Computed values

1. charge-compensated La-doped tetragonal Hf₀.₅Zr₀.₅O₂ (P42/nmc) with La on 6.25% of cation sites and vacancies on 1.56% of O sites, epitaxially strained to the (111) plane of the polar phase at -2% biaxial strain, in its own lowest-energy orientation, single Hf₁₅Zr₁₅La₂O₆₃ SQS: r2SCAN+rVV10 (remark: not checked against measurements; the tetragonal cell is distorted, and is tetragonal only on average) shortest cell edge in the pseudocubic setting 5.105 Å, intermediate-length cell edge in the pseudocubic setting 5.111 Å, length of the longest pseudocubic cell edge 5.243 Å